DFT results

ωB97M-V//PBE0-D3(BJ) predicts that gaseous Ge(allyl)2 has a ground-state spin multiplicity of 1.